Simulation summary

C2H5 adsorbed on Ir(111) precovered with 2.9 CH2CHCH2 per nm², 1.03 nm² cell; rev-vdW-DF2; q_ads (Bader): -0.14 e; adsorption-induced work function shift Δφ: 0.19 eV; highest-frequency harmonic mode of the adsorbate: 2978 1/cm
H(ads) on Ru(101̄5) precovered by 1,3-cyclohexadiene at 1.8 molecules per nm², 1.69 nm² cell, chd: 1,3-cyclohexadiene; rev-vdW-DF2; q_ads (Bader): -0.28 e; adsorption-induced work function shift Δφ: 0.01 eV; highest-frequency harmonic mode of the adsorbate: 1135 1/cm